extra La atom in phosphosilicate glass with one P to eight Si, charge +1, mean over cells by DFT (r2SCAN) (remark: the glass is a bond-switching model; a saddle is unconfirmed) → Bader charge of La (at the transition state of migration) 2.13 e, net spin moment (at the transition state of migration) 0 μB, distance from La to its nearest atom (at the transition state of migration) 1.98 Å, strain energy of the glass (at the transition state of migration) 8.72 eV
interstitial La in amorphous Ta2O5, charge +3, mean over cells by DFT (r2SCAN) (remark: a learned potential made the glass) → Bader charge of La (at the start of migration) 2.27 e, net spin moment (at the start of migration) 0 μB, distance from La to its nearest atom (at the start of migration) 2.32 Å, strain energy of the glass (at the start of migration) 2.77 eV
one additional La atom in an amorphous SiO2 network carrying one OH group per six Si atoms, charge +3, mean over cells' lowest sites by DFT (r2SCAN) (remark: the glass is a bond-switching model) → Bader charge of La 2.36 e, net spin moment 0 μB